First-principles data

hybrid DFT (HSE06) predicts that FeGa2Si in #194 has a formation energy of 0.25 eV per atom.